the (0 0 1) ε1-copper germanide surface (space group Pmmn) (4.5 Å thin film) was studied in vdW-DF3-opt1 (remark: doubtful), where its density of states within about 0.2 eV of the Fermi level equals 0.351 states/eV per atom. Within PBEsol, a (100) thin film of TaWMo (approximately 13 Å thick, with Co on the outermost Mo sites) is found to have a density of states within about 0.2 eV of the Fermi level of 0.878 states/eV per atom. the (0 0 1) CaAlF₆ surface (space group Fm-3m) (8.1 Å thin film) was studied in r²SCAN, where its density of states within about 0.2 eV of the Fermi level equals 1.704 states/eV per atom. Within r²SCAN, the (10-10) surface of Fe3As (space group P63/mmc) (13.0 Å film) is found to have a density of states within about 0.2 eV of the Fermi level of 0.545 states/eV per atom, a spin polarisation near the Fermi level of -30.73 % and a largest spin moment on one atom of 2.899 μB. Hf₅CN₄ (space group I4/mmm) was studied in r²SCAN+SOC, where its density of states within about 0.2 eV of the Fermi level equals 0.265 states/eV per atom. Within HSE06, the (1 0 0) La₃Cu surface (space group Imm2) (7.2 Å thin film) is found to have a density of states within about 0.2 eV of the Fermi level of 0.781 states/eV per atom. the (1 1 0) CaLa₂Zn surface (space group P4mm) (7.7 Å thin film) was studied in r²SCAN+SOC, where its density of states within about 0.2 eV of the Fermi level equals 1.091 states/eV per atom. Li3In2 (space group R-3m) was studied in PBEsol, where its density of states within about 0.2 eV of the Fermi level equals 0.207 states/eV per atom. Ta4W5 (space group I4/mmm) was studied in r²SCAN+SOC, where its density of states within about 0.2 eV of the Fermi level equals 0.585 states/eV per atom. the (0 1 0) Pt₅AgZn₆ surface (space group Cmmm) (12.0 Å thin film) was studied in r²SCAN, where its density of states within about 0.2 eV of the Fermi level equals 0.329 states/eV per atom. The (11-20) surface of Zr2C (space group R-3m) (5.0 Å film) was studied in LDA, where its density of states within about 0.2 eV of the Fermi level equals 1.024 states/eV per atom. The (101) surface of BaCo6As4 (space group I4/mmm) (7.4 Å film) was studied in r²SCAN (remark: doubtful), where its density of states within about 0.2 eV of the Fermi level equals 0.576 states/eV per atom, its spin polarisation near the Fermi level equals 0.17 % and its largest spin moment on one atom equals 1.745 μB.